Simulation summary

Q: What does r2SCAN+rVV10//rev-vdW-DF2 give for the elementary step Al(CH₃)₂F* + * → Al(CH₃)₂* + F* on Mo(110) (remark: the same calculation in rev-vdW-DF2 missed its lab check)?
A: The apparent activation energy relative to the gas-phase reactant is -1.51 eV.